First-principles data

When monoclinic Cs₂₀Li₂Cu₈TiNb₈MoTe₄₀ in C2, No. 5 is calculated with r²SCAN, the Debye average elastic wave velocity (vm) is 1.12 km/s, the max. P-wave velocity VP over all directions is 3.03 km/s, the speed of the slowest acoustic mode in its slowest direction is 0.45 km/s, the polycrystalline acoustic impedance is 9.8 MRayl and the amorphous limit of the lattice thermal conductivity at room temperature from the Cahill model is 0.20 W/mK.